compound	symmetry	system	functional	ΔEf [eV per atom]
rhombohedral Ba₃Lu₄O₉	R3, no. 146	-	HSE06 hybrid DFT	-3.3
cubic Hf₃TiC₄	Pm-3m, no. 221	-	r2SCAN meta-GGA	-1.0
monoclinic Ba₂GeTe₂Se₂	P2₁/m, no. 11	-	r2SCANh	-1.5
orthorhombic HfTaRe	Imma, no. 74	-	r2SCAN meta-GGA	-0.4
Bi3CuGe6O18	P1	-	r2SCANh	-1.5
triclinic Ba₄TiN₄	P-1, no. 2	-	r2SCAN meta-GGA	-1.0
orthorhombic Sr₂₃MgSn₄O₃₂	Cmmm, no. 65	spin-restricted	r2SCANh	-2.8
monoclinic Ni₅O₈	C2/m, no. 12	-	r2SCAN+U	-0.9